Q: What does DFT-r2SCAN give for Mg2IrGa3 (P6_3/mmc, hexagonal)?
A: The real permittivity ε′ at 633 nm is 5.2 and the optical dielectric constant (imaginary part, 633 nm) is 20.

Task: estimate the DFT-r2SCAN result for TaW14Mo (Cmmm, orthorhombic).
Answer: real permittivity ε′ at 633 nm 2.5 and optical dielectric constant (imaginary part, 633 nm) 26

Q: What does DFT-r2SCAN give for Mg2Ni3In3 (P6_3/mcm, hexagonal)?
A: The real permittivity ε′ at 633 nm is -9.2 and the optical dielectric constant (imaginary part, 633 nm) is 21.

Task: estimate the DFT-r2SCAN result for YMgPdGa (F-43m, cubic).
Answer: real permittivity ε′ at 633 nm -3.5 and optical dielectric constant (imaginary part, 633 nm) 7.2